DFT results

bcc Fe (#229), (111) surface plane, 4.0 Å thick film | EAM (force field) | specific surface energy 2.65 J/m2 [measured: Fe (bcc, Im-3m): mean surface energy 2.1 J/m²]